Calculated properties

| Formula | System | Theory | Remark | Highest occupied level of the slab (after the step, with any gaseous product gone, relative to vacuum) [eV] | Lowest unoccupied level of the slab (after the step, with any gaseous product gone, relative to vacuum) [eV] | Change in the cell's outward dipole (after the step, with any gaseous product gone, from the surface before the step) [e Å] |
|---|---|---|---|---|---|---|
| amorphous Si3N4 functionalized with NH2 (4.3/nm²) and NH (4.3/nm²) | etch step (*N)2(*NH)Si(NH2) + HCl(g) → (*N)2(*NH)SiCl + NH3(g) (HCl replacing NH2), Si center with Si-N distances of 1.71, 1.71, 1.81 and 1.85 Å before reaction, 1.71 Å bond cleaved, 1.16 nm² simulation cell | r2SCAN+rVV10 | its edge-sharing tetrahedra may be unusually reactive; one patch of a glass that a learned potential made; one site of one small amorphous model; the surface is metastable, as it has a lower form | -4.83 | -1.06 | -0.21 |